Simulation summary

compound & space group & case & method & remark & result \\
\hline
pyrochlore Ca$_{2}$Ta$_{2}$O$_{7}$ & - & Ge-on-O substitution (Ge$_{O}$) (next to 4 Ca), 1-in-28 replacement & HSE06 & - & computed widest gap near the Fermi level 2.552 eV; computed gap between filled and empty levels 0.776 eV; net spin moment of the cell 2 μB; largest spin moment on one atom 0.814 μB \\
orthorhombic K$_{2}$P$_{3}$ & Fddd & neutral missing K atom (v$_{K}$) (8-fold site), supercell of 40 atoms & PBEsol & doubtful: the moment doesn't fit the electron count, so bands are partly filled on this k-mesh & computed widest gap near the Fermi level 0.935 eV; computed gap between filled and empty levels 0.000 eV \\
monoclinic Hg$_{2}$ZnS$_{2}$Se & Cm & Te-on-S substitution (Te$_{S}$) (site 4 of 4), 1-in-12 replacement & HSE06 & - & computed widest gap near the Fermi level 0.774 eV; computed gap between filled and empty levels 0.774 eV \\
orthorhombic Cs$_{2}$PdTe$_{2}$ & Pbam & - & DD-r²SCANH & - & computed widest gap near the Fermi level 2.027 eV; computed gap between filled and empty levels 2.027 eV \\